{"compound": "Ag3Ga", "space_group": "#221", "system": "-1.6% (111) biaxial strain", "method": "DFT-PBEsol", "calculated band gap [eV]": 0.00}
{"compound": "BaFNaS", "space_group": "#129", "system": "+1.2% strain applied along the [001] axis", "method": "DFT-r2SCAN", "mean transverse strain [%]": -0.348}